Within ωB97M-V//PBE0-D3(BJ), gaseous V(OMe)4 is found to have a ground-spin-state multiplicity of 2. the gas-phase reaction Ti(C5Me5)(OMe)3 + H2O → Ti(OH)(OMe)3 + C5Me5H was studied in transition-state theory on ωB97M(2)//PBE0-D3(BJ) (remark: not checked against measurements; the barrier from the reactants' complex may be much higher), where its base-10 logarithm of the per-molecule reaction rate in s⁻¹ at 200 °C and p(co-reactant) = 100 Pa equals -11.4, its base-10 logarithm of the per-molecule reaction rate in s⁻¹ at 300 °C and p(co-reactant) = 100 Pa equals -9.0 and its base-10 logarithm of the per-molecule reaction rate in s⁻¹ at 400 °C and p(co-reactant) = 100 Pa equals -7.3. The F-vacancy pair (F$_\text{C}$–V$_\text{Si}$) in 4H-SiC (4H polytype, charge 0, spin 1/2, on the hexagonal site of C and the quasi-cubic site of Si, about C1 symmetry, nucleus: C with 3 Si at 1.83 Å, with the most spin) was studied in HSE06, where its principal ¹³C hyperfine coupling constant of smallest magnitude equals 59.5 MHz, its ¹³C hyperfine tensor eigenvalue with the second-largest absolute value equals 59.7 MHz, its A(¹³C) principal value (largest in magnitude) equals 223 MHz and its core-polarization contribution to the ¹³C isotropic hyperfine coupling constant equals -62.1 MHz. Within r2SCAN+rVV10//rev-vdW-DF2, adsorbed cyclo-CH$_2$CHCHCHCHCH on the (0001) surface of ruthenium (remark: the same calculation in rev-vdW-DF2 missed its lab check) is found to have an E$_{form}$ using CH$_4$ gas and H$_2$ gas as references of 4.41 eV. Within r2SCAN, a near-interface oxygen vacancy at SiO$_2$/4H-SiC(1$\bar{1}$00) (5.5 Å from interface 2 in a-SiO$_2$, coordinated by 2 Si) (remark: one site in one model; a metastable level in HSE06; the same calculation in HSE06 missed its lab check) is found to have a position of the +2/+1 charge transition level relative to the valence-band maximum of 4H-SiC of 0.59 eV. Mo at an interstitial site in γ-InSe (space group R3m) was studied in r2SCAN+rVV10 with HSE06 band edges (remark: a lower state may be missing), where its zero-phonon line for hole capture in charge state +1 equals 0.68 eV, its relaxation energy E$_{rel}$ (hole capture, initial charge +1) equals 0.12 eV and its full width at half maximum of the emission band at 300 K for hole capture at charge +1 equals 0.19 eV. In at a substitutional site in diamond (C) (q = +1, 2 unpaired spins, without phonon-carrier scattering) was studied in PBEsol (partly with r2SCAN force constants) + T-matrix and Boltzmann transport (remark: the same calculation in r2SCAN missed its lab check on dopants that give free carriers; leaves out scattering by the defect's spin or reorientation; rough, as it's largely extrapolated to long waves; rough, as its spin state depends on the k-points), where its lattice thermal conductivity κ$_L$ (300 K, 1e21 defects/cm³) equals 87.8 W m-1 K-1. Within transition-state theory on rev-vdW-DF2//r2SCAN+rVV10, the reaction [C6H4N3]* + MoCl5 → Cl* + [C6H4N3]MoCl4 at a full inhibitor layer of benzotriazole (bound by benzotriazole + OH* → C6H4N3* + H2O; 3.6 per nm²), less one molecule per cell, on OH-terminated amorphous Al$_2$O$_3$ (7.2 OH nm⁻²) (cell footprint 1.11 nm², gas pressure set to 10 Pa) (remark: not checked against measurements; from a constrained structure, not a true saddle; one patch of a glass that a learned potential made; the slab has a lower form; the true top may be higher; with estimated vibrations) is found to have a log10 of the first-order rate constant for reaction of the adsorbed species, in s⁻¹, at 400 °C of 1.3. F at a vacancy trap site in hexagonal Ti (space group P6$_3$/mmc) (exposed to F$_2$ gas at 1 bar, equilibrium vacancy population, compound formation suppressed) was studied in RPBE on rescaled r2SCAN geometries (remark: not checked against measurements; beyond the dilute limit, so only a formal value), where its log₁₀ solubility of F (F/host atomic ratio) at 100 °C equals 18.8, its log₁₀ solubility of F (F/host atomic ratio) at 400 °C equals 8.9 and its log₁₀ solubility of F (F/host atomic ratio) at 800 °C equals 4.4. Within LAK on r2SCAN geometries, an O atom (bonded to 2 In and 1 Zn at 1.91 to 2.18 Å) in reduced-density amorphous InGaZnO$_4$ (ρ = 4.75 g cm⁻³) (pristine structure from quench run 3) (remark: such values missed their lab check; a learned potential made the glass; the sign means little, as η is near 1) is found to have a ¹⁷O QCC (C_Q) of -2.98 MHz. An Al atom (bonded to O and 2 C) of gaseous isopropoxodimethylaluminium (AlMe2(OiPr)) (free molecule) was studied in RPBE ΔSCF on r2SCAN+rVV10 geometries (remark: its lab check passed, but lacked some of these elements; its calibration, in a metal, may not carry over), where its Al 2p3/2 binding energy (referenced to the vacuum level, calibrated to one measured line) equals 79.34 eV. Within r2SCAN+rVV10, one N2 molecule in normal-density amorphous SiO$_2$ generated by bond switching (at the minimum-energy site of one simulation cell, centre 3.13 Å from the closest atom of the guest-free glass, closest contact N···O = 3.05 Å) (remark: not checked against measurements; the glass is a bond-switching model) is found to have a gas insertion energy E$_{ins}$ (w.r.t. the free gas, negative for binding) of -0.28 eV and a zero-point energy (ZPE) contribution to the energy of solution of 0.02 eV. Within binary-encounter-Bethe (BEB) theory on Hartree-Fock orbitals with an ωB97M-V threshold, gaseous B(OEt) (name: ethoxoboron) (remark: not checked against measurements) is found to have an electron-impact ionization rate constant (Maxwellian EEDF, T$_e$ = 2 eV) of 2.5e-16 m³/s, an electron-impact ionization rate constant (Maxwellian EEDF, T$_e$ = 3 eV) of 1.8e-15 m³/s, an electron-impact ionization rate constant (Maxwellian EEDF, T$_e$ = 5 eV) of 1.1e-14 m³/s and an electron-impact ionization rate constant (Maxwellian EEDF, T$_e$ = 10 eV) of 5.4e-14 m³/s. the aqueous cleavage of the Ge-S bond of Ge(OH)3-SGeH3 (a cluster model of sulfur-passivated germanium) by HCl (3 more explicit waters, c(etchant) = 1 mol/L, etchant preassembled, direct reaction with no adduct, alternative to the lowest route found) was studied in PBE0-D3(BJ)/SMD//B3LYP-D4 (remark: this method missed its lab check), where its Gibbs free energy of activation ΔG‡ at 25 °C for the greatest climb from the reactants or any previously reached minimum equals 75.7 kJ mol⁻¹. Within PBE0-D3(BJ)//ωB97X-D3(BJ), the gas-phase dissociative ionization e⁻ + TiCp(NMe2) → Ti(NMe2)⁺ + Cp + 2 e⁻ (remark: not checked against measurements) is found to have a thermochemical threshold at 0 K of 10.15 eV. bare m-HfO$_2$(001) in a rearranged geometry after 1:2 exchange of oxygen for bromine at 0.9 O sites/nm² (1.05 nm² supercell) was studied in r2SCAN+rVV10, where its average Bader charge, before surface modification, on surface Hf atoms that receive 1 added Br equals 2.66 e, its q_Hf from Bader analysis, averaged over surface Hf with 1 bonded added Br, after modification equals 2.62 e, its mean Hf–O back-bond length before modification, for back bonds that stay intact, surface Hf bonded to 1 of the added Br equals 2.088 Å and its mean Hf–O back-bond length after modification, intact back bonds of surface Hf bonded to 1 added Br equals 2.074 Å.